Calculations on Al-site Mo in corundum (Al2O3) (charge +1, spin 1, about C1 symmetry, nucleus: Al with 6 O at 1.85 to 1.97 Å, 3.29 Å from the atom with the most spin) with r²SCAN on HSE06 geometries yield a ²⁷Al nuclear quadrupole coupling constant (NQCC) of 2.04 MHz and a spin density integrated over the atom's Voronoi cell of 0.005 electrons.
Calculations on gaseous PdH(hfac) (name: (hexafluoroacetylacetonato)hydridopalladium) with binary-encounter-Bethe (BEB) theory on Hartree-Fock orbitals with an ωB97M-V threshold (remark: not checked against measurements) yield a total electron-impact ionization cross section at 70 eV of 18.6 Å², a total electron-impact ionization cross section at 100 eV of 19.8 Å², a total electron-impact ionization cross section at 200 eV of 18.0 Å², a total electron-impact ionization cross section at 500 eV of 11.8 Å² and a total electron-impact ionization cross section at 1000 eV of 7.47 Å².
Calculations on the reaction O-H* + O-Y(OH)2* → (O)2Y(OH)* + H2O (condensation; following O-H* + YCp3 → O-Y(C5H5)2* + CpH and then O-Y(C5H5)2* + H2O → O-Y(C5H5)(OH)* + CpH and then O-Y(C5H5)(OH)* + H2O → O-Y(OH)2* + CpH; the grafted Y is bonded to two O and one OH of the surface) on OH-functionalized amorphous SiO2 (4.1 groups/nm²) (simulation cell of area 1.45 nm²) with r²SCAN+rVV10 (remark: a surface group had already gained or lost an atom, unlike in the equation; one patch of a glass that a learned potential made; the starting fragment isn't quite the equation's) yield an energy of the slab's highest occupied state with respect to vacuum prior to reaction of -7.12 eV, a slab LUMO energy relative to vacuum before the reaction step of -1.94 eV and a change in the slab's outward dipole per supercell on going from the initial surface to the saddle point of 0.63 e Å.
Calculations on the reactant-side complex (gas-phase insertion, RhCl3 + SiHCl → Rh(SiHCl2)Cl2) (S = 0) with ωB97X-D3(BJ) yield an interatomic distance R(Rh-Cl) for the bond cleaved during the reaction of 2.22 Å, a Mayer bond order of the reaction's scissile Rh–Cl bond of 0.83, a r(Rh–Si) for the bond made in the reaction of 3.33 Å, a Rh–Si Mayer BO (bond made in the reaction) of 0.04, a r(Si–Cl) for the bond made in the reaction of 2.35 Å and a Si–Cl Mayer BO (bond made in the reaction) of 0.60.